According to DFT-r2SCAN, La2Rh4GaSn3 (P-4m2) has a resistivity times mean free path along worst axis of 41.9 ×10⁻¹⁶ Ω m². At the r2SCAN+rVV10 level, Yb2MgSe4 spinel shows a density of 6.03 g/cm³.